First-principles data

At the PET-OMAD-S (machine-learned potential) level, hexagonal Mo1 N2 Zr1 (P-6m2) shows a C44 of 131.9 GPa.

According to PET-MAD-S 1.6 (machine-learned potential), hexagonal La1 Si2 Zn3 (P6/mmm) has a C44 of 21.26 GPa, a polycrystalline Poisson's ratio ν (Hill average) of 0.354, a speed of sound (longitudinal, polycrystalline) of 4.539 km/s, a transverse wave speed cT in a polycrystalline solid of 2.158 km/s and a ΘD (elastic) of 275.2 K.

At the DFT-PBEsol level, tetragonal ordered Sc0.5Ga0.5N (P4/mmm) (remark: doubtful) shows a C44 of 150.5 GPa, a polycrystalline Poisson's ratio ν (Hill average) of 0.225, a speed of sound (longitudinal, polycrystalline) of 8.328 km/s, a transverse wave speed cT in a polycrystalline solid of 4.962 km/s and a ΘD (elastic) of 747.4 K.

According to MACE-MPA-0 (machine-learned potential), ScInGa2O6 (P-3m1) has a C44 of 96.17 GPa, a polycrystalline Poisson's ratio ν (Hill average) of 0.305, a speed of sound (longitudinal, polycrystalline) of 6.875 km/s, a transverse wave speed cT in a polycrystalline solid of 3.642 km/s and a ΘD (elastic) of 534.0 K.

At the PBE+D3 level, trigonal Ga1 In2 Sb3 (P3m1) shows a C44 of 19.95 GPa.

According to PET-OMat-S (machine-learned potential), CoPtFe (I4mm) has a C44 of 82.51 GPa, a polycrystalline Poisson's ratio ν (Hill average) of 0.398, a speed of sound (longitudinal, polycrystalline) of 4.217 km/s, a transverse wave speed cT in a polycrystalline solid of 1.733 km/s and a ΘD (elastic) of 248.5 K.

According to rigid-ion Morse (force field), rhombohedral ordered Mg0.2Zn0.8O (R3m) has a C44 of 31.43 GPa.

At the MACE-MPA-0 (machine-learned potential) level, tetragonal Ba1 O2 Pd1 (P4/mmm) shows a C44 of 34.86 GPa, a polycrystalline Poisson's ratio ν (Hill average) of 0.290, a speed of sound (longitudinal, polycrystalline) of 4.505 km/s, a transverse wave speed cT in a polycrystalline solid of 2.452 km/s and a ΘD (elastic) of 318.3 K.

At the DFT-PBEsol level, trigonal N3 Si1 Zr2 (P-3m1) shows a C44 of 160.3 GPa, a polycrystalline Poisson's ratio ν (Hill average) of 0.278, a speed of sound (longitudinal, polycrystalline) of 7.842 km/s, a transverse wave speed cT in a polycrystalline solid of 4.349 km/s and a ΘD (elastic) of 660.3 K.

According to r²SCAN+rVV10, scacchite (MnCl2) (R-3m) (remark: not the ground state) has a C44 of 6.50 GPa, a largest single-site spin moment (m_max) of 4.452 μ_B and a polycrystalline Poisson's ratio ν (Hill average) of 0.275.

At the DFT-PBEsol level, hexagonal Nb1 Si1 W1 (P-62m) shows a C44 of 151.7 GPa, a polycrystalline Poisson's ratio ν (Hill average) of 0.284, a speed of sound (longitudinal, polycrystalline) of 6.088 km/s, a transverse wave speed cT in a polycrystalline solid of 3.343 km/s and a ΘD (elastic) of 448.1 K.

At the PET-MAD-S 1.6 (machine-learned potential) level, tetragonal C2 Hf1 Ta1 (P4/mmm) shows a C44 of 118.9 GPa, a polycrystalline Poisson's ratio ν (Hill average) of 0.230, a speed of sound (longitudinal, polycrystalline) of 5.766 km/s, a transverse wave speed cT in a polycrystalline solid of 3.414 km/s and a ΘD (elastic) of 495.9 K.